Computed values

cleavage of the W(CO)5–PH3 bond in gas-phase W(CO)5(PH3)
functional: B2GP-PLYP-D3(BJ)//ωB97X-D3(BJ)
remark: not checked against measurements
BDE at 0 K: 1.87 eV

the reaction Ru(CH2CHCH2)2(cod)(g) + 14 HCOOH(g) → Ru(s) + 28 CO(g) + 25 H2(g), cod: 1,5-cyclooctadiene
functional: ωB97M-V with measured sublimation enthalpies
remark: this method missed its lab check
reaction enthalpy ΔH at T = 298 K: 21.66 eV

CHC(ads) → CH(ads) + C(ads) on Mo(111)
functional: r2SCAN+rVV10//rev-vdW-DF2
remark: the same calculation in rev-vdW-DF2 missed its lab check
activation barrier relative to the adsorbed reactant: 1.44 eV

amorphous-phase Ga2O3, O atom (bonded to 4 Ga; to 3 Ga without the defect; 3.70 Å from the defect) at an O vacancy holding two H (charge +2; as one H on metal and a hydroxyl; the missing O was bonded to 3 Ga; nearest metals Ga at 1.8 Å, Ga at 1.9 Å, Ga at 2.2 Å, Ga at 2.8 Å and Ga at 2.9 Å)
functional: LAK on r2SCAN geometries
remark: such values missed their lab check; a learned potential made the glass
C_Q(¹⁷O): -2.95 MHz

splitting of cyclo[CH(SiH3)CHCHCHCH]* into cyclopentadienyl* and SiH3* on C54-type TiSi2(111) with Si termination
functional: RPBE//rev-vdW-DF2
remark: not checked against measurements; the surface itself rearranges
energy of reaction with all species adsorbed separately: -0.37 eV

third intermediate in the aqueous cleavage of the Si-O bond of Si(NH2)2(OH)-OSiH3 (a cluster model of silicon oxynitride) by water (helped by H3PO4), 3 further explicit waters, etchant at 1 mol/L, associative path; at this point: adduct
functional: ωB97M-V/SMD//B3LYP-D4
bond order (Wiberg) of the Si–O linkage to the departing fragment: 0.57
q_IAO(central Si): 1.79 e
IAO partial charge of the leaving oxygen atom: -1.01 e

gaseous AlF3(OMe2)⁻, doublet, in loosely held pieces, anion of: (dimethyl ether)trifluoroaluminium
functional: ωB97X-D3(BJ)
remark: the ion is at best metastable
zero-point vibrational energy (ZPVE): 2.391 eV

YF3 surface with (010) orientation, reaction Y* + 3 F* + 2 Hhfac(g) → Y vacancy + YF(hfac)2(g) + 2 HF(g) at a top Y atom (originally bonded to 8 F), cell area 1.66 nm²
functional: RPBE//r2SCAN+rVV10
remark: r2SCAN+rVV10 missed its lab check on which materials etch
overall reaction energy per removed atom: 2.61 eV

wurtzite AlN alloyed with La at 16.7% of cation sites, where La-containing and La-free basal cation planes alternate, no external stress, supercell composition Al40La8N48, one polar domain
functional: LDA
remark: not checked against measurements
elastic stiffness constant C11: 274 GPa
elastic stiffness constant C12: 121 GPa
elastic stiffness constant C13: 104 GPa
elastic stiffness constant C33: 309 GPa
elastic stiffness constant C44: 60 GPa

N,N'-dimethylacetamidine adsorbed on α-cristobalite SiO2(101) with 4.9 single silanols per nm², coverage 0.61 per nm², reacted: C4H11N2 (with H from the surface, unbound)
functional: rev-vdW-DF2//r2SCAN+rVV10
remark: the same calculation in r2SCAN+rVV10 missed its lab check; other products may be lower
reaction energy for chemisorption from the gas, with reaction at the surface (negative = exothermic): -1.31 eV

monoclinic ZrO2(-111), hydroxylated (4.5 bridging OH per nm²), reaction C4H10O3P* + H2O → BuPO3H2 + OH* at a full inhibitor layer of butylphosphonic acid (bound by BuPO3H2 + OH* → PC4H10O3* + H2O; 4.5 per nm²), supercell area of 1.33 nm²
functional: rev-vdW-DF2//r2SCAN+rVV10
remark: r2SCAN+rVV10 missed its lab check on layers' densities and losses; other bonds change too; the reference surface relaxed to a lower form
reaction energy from the separated reactants to the separated products: 1.66 eV
desorption energy E_des of the gas-phase product: 1.31 eV

decomposition of adsorbed RhH(PF3)4 to adsorbed RhH(PF3)3 and adsorbed PF3 on Rh(111) with 5.1 preadsorbed P atoms per nm², A = 1.57 nm²
functional: rev-vdW-DF2
remark: this method missed its lab check on clean surfaces' barriers
activation barrier relative to the adsorbed reactant: 0.95 eV
Ea,app (from the gas-phase reactant): 0.40 eV